We ran r2SCAN on V5Cr3 [P4/mmm] and found that its atomic volume is 12.4 A^3/atom.
When InGaAsP [P1] is calculated with r2SCAN+D4, the atomic volume is 25.1 A^3/atom.
We ran r2SCAN on Ir8Ni2V [C2/m] and found that its atomic volume is 13.5 A^3/atom.
We ran PBEsol on CaRh2In [R-3m] and found that its atomic volume is 21.8 A^3/atom.